LDA predicts that Pd₂Au₅W in Fmmm (remark: doubtful: it includes the strain energy of another functional's geometry) has an enthalpy of formation of 0.1 eV/atom.
HSE06 gives CdHgS2 in R3m an atomic volume of 26 A^3/atom.
r2SCAN predicts that ZnHgPbTe₃ in I4mm (under 4 GPa) has a unit-cell parameter a of 4.272 Å, a lattice parameter c of 17.80 Å, a density ρ of 8.750 g/cm³, a mean nearest-neighbor separation of 2.881 Å, a minimum distance from Te to its nearest neighbors of 2.734 Å and a distance from Te to its farthest first-shell neighbor of 3.150 Å.
HSE06 predicts that Li2Ba2BiSb in Imma (+2% biaxial strain in the (001) plane) has a unit-cell parameter a of 7.192 Å, a lattice constant b of 7.191 Å, a lattice parameter c of 15.06 Å, a density ρ of 5.280 g/cm³, a mean nearest-neighbor separation of 3.134 Å and a minimum distance from Bi to its nearest neighbors of 3.019 Å.
HSE03 predicts that Ag₇Cu₂ in P3̄1m has a density of states N(E) averaged over approximately EF ± 0.2 eV of 0.219 states/eV per atom.
r2SCAN predicts that SnZrSe₂S₂ in P4̄ (under 4.5 GPa) has a volumetric change of -17.56 %.
r2SCAN predicts that AlInNAs in R3m has a calculated bandgap of 0.0 eV.
MS1 gives Mo₂STe₃ in P6̄m2 (P3m1 atomic arrangement with 12% mixed pairs) (remark: doubtful: it includes the strain energy of another functional's geometry) an enthalpy of formation of -0.4 eV/atom.
GW (G0W0 from PBEsol) gives BaSrAg2Te2F2 in P4mm a calculated Eg^dir of 2.299 eV.
r2SCAN predicts that Ru₃Cr in Pmmn has a density of states N(E) averaged over approximately EF ± 0.2 eV of 0.969 states/eV per atom, a Hill-averaged shear modulus GH of 170.2 GPa, a VRH Young's modulus of 433.5 GPa, a Poisson's ratio νH in the Hill approximation of 0.274, a polycrystalline longitudinal sound velocity of 6.947 km s⁻¹ and a polycrystalline shear wave velocity of 3.878 km s⁻¹.
r2SCAN gives CaMnAsH in P4/nmm a magnetic moment of 0.6 μB/atom.
PET-OMat-S (machine-learned potential) gives L12 Ni₃Co (remark: doubtful: the cell is unstable against strain in DFT) a bulk modulus B0 of 190 GPa.
PBEsol predicts that ZnNiCo₂Zr₄ in R3̄m (remark: without LO-TO splitting) has a maximum zone-center phonon frequency (no LO-TO splitting) of 222 cm-1.
HLE17 gives CrAsSe in Pca21 (spins up-up-down-down) a largest on-site spin moment of 3.456 Bohr magnetons.
PET-OMAD-S (machine-learned potential) predicts that BiSbSe₃ in C2/m (remark: doubtful: it relaxed to a cell whose proportions differ from the given one's by over 8%) has a bulk modulus B0 of 26 GPa.
PBEsol gives NbAg in P4/nmm a bulk modulus B0 of 151 GPa.
PET-OMat-S (machine-learned potential) predicts that CoRuV₆ in Pm3̄ has an enthalpy of formation of -0.2 eV/atom.
WC gives GaCuMn₂ in P4/mmm a density of states N(E) averaged over approximately EF ± 0.2 eV of 0.854 states/eV per atom, a mean carrier speed at the Fermi energy of 2.858 10⁵ m/s, a DOS spin polarization near EF of -26.60 % and a largest on-site spin moment of 2.661 Bohr magnetons.
LDA gives NbKS₃ in Amm2 (uniaxial strain ∥ [001]: -1.2%) an elastic strain energy of 0.587 meV per atom and a tension-positive uniaxial stress of -0.607 GPa.
vdW-DF3-opt1 predicts that Cu₄Ni in P4₂/m has a density of states N(E) averaged over approximately EF ± 0.4 eV of 0.495 states/eV per atom.
r2SCAN predicts that NiPd₄Co₃ in Pmm2 (+1% strain along the [010] axis, no transverse cell relaxation) has a density of states N(E) averaged over approximately EF ± 0.2 eV of 0.876 states/eV per atom, a DOS spin polarization near EF of -71.64 % and a largest on-site spin moment of 2.179 Bohr magnetons.
PBEsol gives Nb2NiCo3 in R-3m a density of states N(E) averaged over approximately EF ± 0.2 eV of 1.445 states/eV per atom.
PBEsol gives ZrCoGe in Pnma (+1% uniaxial strain along [010]) a calculated bandgap of 0.0 eV.
PBEsol+SOC predicts that Fe7Co5PtNi in P4mm has a density of states N(E) averaged over approximately EF ± 0.4 eV of 0.997 states/eV per atom, a largest on-site spin moment of 2.851 Bohr magnetons and a largest single-atom μ_orb (magnitude) of 0.072 Bohr magnetons.
PBEsol+DMFT gives MoCoCaSrO₆ in P4/n a largest local d moment surviving at long times in the paramagnet of 2.790 Bohr magnetons and a largest instantaneous d-shell moment m_inst of 2.838 Bohr magnetons.
rSCAN gives AgCo in R3̄m (in the ferromagnetic phase) a magnetic moment of 0.9 μB/atom.
LDA predicts that InCr₂VB₄ in Pmmm (remark: doubtful: it includes the strain energy of another functional's geometry) has an enthalpy of formation of -0.5 eV/atom.
r2SCAN predicts that Ga7AsSb6 in I-4m2 (on the lattice of In7AsSb6) has a mean nearest-neighbor separation of 2.805 Å and an avg. NN distance at the Ga site (4 neighbors) of 2.812 Å.
r2SCAN predicts that MgSnO₂ in P2₁/m has an avg. NN distance at the Mg site (4 neighbors) of 1.999 Å.
PBEsol gives Ag2CdZn3Ga2S8 in P1 (at 2 GPa) an electron effective mass of 0.16 m0.
r2SCAN gives UCs₂S₄ in I4/mmm (remark: doubtful) a static k value of 19.
r²SCAN+D3(BJ) predicts that CSe₂ in P4₂/mnm (under 4 GPa) (remark: doubtful) has an orientationally averaged effective hole mass (harmonic average) of 0.494 m0.